Task: estimate the LAK result for NiSb (F-43m, No. 216).
Answer: density of states N(E) averaged over approximately E_F ± 0.2 eV 0.815 states/eV per atom and mean Fermi velocity ⟨v_F⟩ 7.036 10⁵ m/s

Task: estimate the GGA-PBEsol result for Pd2Pt2SeSTe2 (P3m1) (on the lattice of Pd2Ni2SeSTe2).
Answer: density of states N(E) averaged over approximately E_F ± 0.2 eV 0.491 states/eV per atom